First-principles data

Within r²SCAN, AsCuO$_{2}$ (C2, no. 5) (remark: signs depend on the cell's orientation) is found to have a lattice contribution to the linear electro-optic coefficient r$_{32}$ of -1.69 pm/V, a lattice contribution to the linear electro-optic coefficient r$_{12}$ of -2.16 pm/V, a lattice contribution to the linear electro-optic coefficient r$_{63}$ of -0.63 pm/V, a lattice contribution to the linear electro-optic coefficient r$_{61}$ of -0.01 pm/V, a lattice contribution to the linear electro-optic coefficient r$_{43}$ of 0.54 pm/V and a lattice contribution to the linear electro-optic coefficient r$_{41}$ of -0.18 pm/V.